Computed values

1. wurtzite ZnS in P63mc, S and Zn on each other's sites, charge: 0: DFT (r2SCAN) (remark: ends as another defect, in which an exchanged atom lies far from the site that it was given) antisite pair formation energy (nearby sites) 7.28 eV
2. (011) AgGaSeS surface in I2$_{1}$2$_{1}$2$_{1}$, top layer S, then Ga, from the bulk band edges: hybrid DFT (HSE06) electron affinity 4.5 eV